Computed values

monoclinic HfO2, interstitial ruthenium, spin magnetic moments of 0 and 1 μB in charge states 0 and -1, respectively, metastable in charge state -1 / DD-r²SCAN (remark: one charge is never the lowest (negative U); such values missed their lab check) / vertical photoionisation energy for electron release from charge state -1 1.19 eV
monoclinic Ga2O3, arsenic incorporated on the oxygen sublattice, 4-fold Ga-coordinated O site, mean distance 2.01 Å, total magnetic moment 0 μB for q = +5 and 1 μB for q = +4 / DD-r²SCAN (remark: it has rearranged away from the named sites; the same atoms are lower as another defect; one charge is never the lowest (negative U); an unsure charge correction; such values missed their lab check) / vertical photoionisation energy for electron release from charge state +4 4.59 eV